First-principles data

Formula  Symmetry  Case  Theory  Remark  Result
beta-Ga2O3  -  complex formed by a substitutional C impurity at the O site and the Ga self-interstitial (C_O–Ga_i), defect charge +3, O site with CN = 3, C1 point symmetry  RPBE at r²SCAN's lattice  -  length of the defect's C-O bond 1.541 Å
gaseous Ge(O)Me  -  name: methyloxogermanium  binary-encounter-Bethe (BEB) theory on G0W0 levels//ωB97X-D3(BJ)  not checked against measurements  electron energy E_max at peak ionization cross section 72 eV
Sb on Ta's site in amorphous TaB2  -  mean over sites  DFT (r2SCAN)  not checked against measurements; a learned potential made the glass; only 2 sites gave a value; sites were chosen for an easy hop of the host's atom  Q − Q_self for the vacancy hop, with Ta as the self-diffusing atom (barrier difference less binding) -2.03 eV
additional N atom in a-Ta75Si25  -  averaged over cells, 50% occupancy of the most stable site in equilibrium with ideal N2 gas  RPBE on rescaled r²SCAN geometries  not checked against measurements; the glass itself settled at a site, which makes this unsure; a most stable site has a host atom moved to another place, and a lower one may have been missed; a learned potential made the glass  log10 of the gas pressure in bar at 25 °C -71.7; log10 of the gas pressure in bar at 100 °C -55.4; log10 of the gas pressure in bar at 400 °C -26.7
non-crystalline In2O3  -  O atom (bonded to 5 In; to 4 In without the defect; 3.79 Å from the defect) at an O vacancy holding two H (charge +2; as one H on metal and a hydroxyl; the missing O was bonded to 4 In; nearest metals In at 2.1 Å, In at 2.1 Å, In at 2.4 Å, In at 2.6 Å and In at 3.5 Å)  DFT (r2SCAN)  such values missed their lab check; a learned potential made the glass; the sign means little, as η is near 1  NQCC C_Q for ¹⁷O -1.90 MHz; η_Q 0.91
one N2 molecule on free-standing pristine monolayer InSe  -  -  r²SCAN+rVV10  r2SCAN+rVV10 missed its lab check on the few such cases measured; bonds of the sheet break open  ΔE (free gas → permeation TS) 3.47 eV; activation energy for permeation from the physisorbed state 3.55 eV; E(highest point of passage) − E(well inside the opening) 1.11 eV
diamond cubic Si  Fd-3m  Au on Si's site next to interstitial Cr, charge 0, spin 3/2, about C3v symmetry, nucleus: Si with 4 Si at 2.36 Å, 6.07 Å from the atom with the most spin, mean of 6 alike  hybrid DFT (HSE06)  may be spin-contaminated; sensitive to the k-mesh; the isotropic part lacks core polarization  ²⁹Si isotropic hyperfine coupling constant 6.30 MHz; anisotropic ²⁹Si hyperfine constant b (A∥ = a + 2b) 1.05 MHz
β-Si3N4(0001) with NH2 and NH coverages of 6.0 and 6.0 nm⁻²  -  band of the rock of NH2 bonded to Si (one mode per cell) at the reacting site before the step N-H* + N-HfCl3* → (N)2HfCl2* + HCl (earlier: HfCl4 binds at N-H and loses Cl as HCl), computational cell 1.5 nm² in area  DFT (PBEsol)  not checked against measurements; less sure, as it couples to atoms that were held  IR band intensity per simulation cell (electric field along the surface normal) 4.9 km/mol
hafnon (HfO4Si)  -  complex formed by a substitutional Al impurity at the Si site and a substitutional P impurity at the Si site (Al_Si–P_Si), charge +1, spin 1/2, about Cs symmetry, nucleus: Al with 4 O at 1.70 to 1.81 Å, part of the defect, 1.81 Å from the atom with the most spin  hybrid DFT (HSE06)  the isotropic part lacks core polarization  isotropic component of the aluminum-27 hyperfine interaction -21.9 MHz; ²⁷Al dipolar hyperfine coupling b (A_∥ = a_iso + 2b) 1.45 MHz
a-In–Ga–Zn–O with cation ratio In:Ga:Zn = 3:1:1  -  O atom (bonded to 3 In and 1 Zn; 3.59 Å from the defect) at an O vacancy with one H 2.9 Å away (charge -1; as H on metal; the missing O was bonded to 2 In, 1 Ga and 1 Zn; the metals nearest to the vacant site are In at 1.4 Å, Ga at 1.7 Å, In at 2.5 Å, Zn at 2.5 Å and In at 3.6 Å)  DFT (r2SCAN)  such values missed their lab check; a learned potential made the glass; metals trap two of the electrons, and in HSE06 such forms are almost never as stable as charge +1; the sign means little, as η is near 1  NQCC C_Q for ¹⁷O 2.67 MHz; η_Q 0.94
surface reaction SiH3N(CH3)2(ad) → SiH2N(CH3)2(ad) + H(ad) on the Si termination of C54-TiSi2(111) in the presence of 8.8 preadsorbed Br atoms per nm²  -  slab area 1.36 × 10⁻¹⁴ cm² per cell  optB88-vdW//rev-vdW-DF2  the same calculation in rev-vdW-DF2 missed its lab check on clean surfaces' barriers; the surface itself rearranges; an adsorbed state may be short-lived; it may split as it lands; the layer has a lower arrangement that the search missed; the search may have missed a lower arrangement of the layer; may include a further rebuilding of the surface; the layer is metastable  activation energy (E_a) relative to the adsorbed reactant state 1.48 eV
gaseous IrI4  -  name: iridium tetraiodide  G0W0@ωB97X-D3(BJ)//ωB97X-D3(BJ)  not checked against measurements  vertical ionization energy from occupied level 1 (counted from the HOMO, degenerate levels as one) 8.5 eV; vertical ionization energy from occupied level 2 (counted from the HOMO, degenerate levels as one) 8.8 eV; vertical ionization energy from occupied level 3 (counted from the HOMO, degenerate levels as one) 8.9 eV; vertical ionization energy from occupied level 4 (counted from the HOMO, degenerate levels as one) 9.3 eV; vertical ionization energy from occupied level 5 (counted from the HOMO, degenerate levels as one) 9.5 eV; vertical ionization energy from occupied level 6 (counted from the HOMO, degenerate levels as one) 9.6 eV